Simulation summary

Calculations on the reaction Ni(tfac)* + Cl* + Htfac(g) → Ni(tfac)2* + HCl(g) (tfac = trifluoroacetylacetonate) at a top Ni atom (originally bonded to 5 Cl) on NiCl2(10-14) (simulation cell with a 1.44 nm² cross-section parallel to the surface) with r2SCAN+rVV10 (remark: not checked against measurements) yield a ΔE_uptake of the ligand of 0.16 eV.